Simulation summary

trigonal AuGeNbO5 (space group P-3) / r2SCAN meta-GGA / cell volume per atom: 12 Å3/atom
tetragonal Nb-Cr-Pt compound NbCrPt5 (space group I4/mmm) / r2SCAN meta-GGA (remark: the magnetic order is undecided) / largest local moment: 3.19 μB / magnetisation μ_0M: 0.18 T / absolute value of the spin polarization at E_F: 28 % / energy by which FM order is favored over the best competing order: -211 meV per magnetic atom
Cu5ScO4 (space group Pc) / r2SCAN meta-GGA / cell volume per atom: 12 Å3/atom
orthorhombic vanadium nickel copper silicide (V2NiCuSi2) (space group Pmc21) / r2SCAN meta-GGA / density: 6.24 g/cc / signed distance to the hull of all other phases (positive above): 35 meV per atom / atomization energy per atom: 5.00 eV per atom / electronic DOS g(E_F): 0.53 per eV per atom